Simulation summary

PBEsol gives tetragonal InAl2P2Sb [I-4m2, No. 119] (at 2 GPa) a calculated smallest direct gap of 0.914 eV.
PBEsol gives hexagonal Hf3NbC2N2 [P-6m2, No. 187] a volume of 11.6 Å³ per atom.
r2SCAN gives InNiVBr6 [P312] (remark: not the ground state) a volume of 27.3 Å³ per atom.
PBEsol gives rhombohedral Rb2SnTeO6 [R3, No. 146] a formation energy of -1.55 eV per atom.